Calculated properties

Crystal	Symmetry	Case	Functional	Remark	Result
Sn2Sb2Te5	P-3m1	point defect Vac_Te^{0} (next to 3 Sb), 36-atom simulation cell, with respect to the elemental phases	hybrid DFT (HSE06)	doubtful: it includes the strain energy of another functional's geometry	defect formation enthalpy ΔH_f 1.8 eV
InAl2NAs2	-	film with its surfaces parallel to the (11-20) planes, thickness t ≈ 8 Å (ordered-cell indices), Sb substitution at the outermost As sites	DFT-PBEsol	-	mean NN distance 2.203 Å; separation of the outermost nuclei along the surface normal 7.262 Å; substituent–host NN distance in the slab 2.599 Å
ordered MgS0.5Te0.5	R3m	(11-20) surface plane, 8.5 Å thick film	DFT-PBEsol	-	γ_surf 0.4 J m⁻²
ordered Hf0.5Ti1.5Cu	P4mm	(110) surface plane, 4.2 Å thick film	HISS	-	calculated band gap 0.0 eV
Zr4NiZn3	P4/mmm	-	DFT (r2SCAN)	-	volume per atom 18 Å³/atom
HfTaNb6	Amm2	-	rev-vdW-DF2	-	DOS within ~0.4 eV of E_F 1.390 states/eV per atom
Zr6GeBi2	P-62m	(10-10) surface plane, 19.8 Å thick film	DFT-PBEsol	-	γ_surf 1.4 J m⁻²
Hf2NbWC4	C2/m	-	MACE-MPA-0 (machine-learned potential)	-	bulk modulus 327 GPa